Simulation summary

densified amorphous SiO2, reaction Si-O + NH3 → Si-NH2 + H-O of one molecule with one Si-O bond, at one 1.62 Å bond picked as typical, with the attacked Si bonded to 4 O, and the leaving O to 2 Si at an angle of 137° to the bond | PBE0-D3(BJ) on r²SCAN+rVV10 geometries (remark: barely checked against measurements; the glass is a bond-switching model; probably about 0.2 eV too low, to judge by coupled cluster on molecules; the attacked bond doesn't fully break) | transition-state energy (relative to the free gas and the empty glass): 2.37 eV